Simulation summary

Task: estimate the HISS result for MgO$_{2}$ (Pa-3, #205).
Answer: volume 9.3 Å3/atom

Task: estimate the r2SCAN meta-GGA result for CaTl2Br4 (C2/m) (remark: doubtful: the cells may differ in a second way, such as a distortion that only some of them made, so their differences needn't come from the stated change).
Answer: static relative permittivity 12.6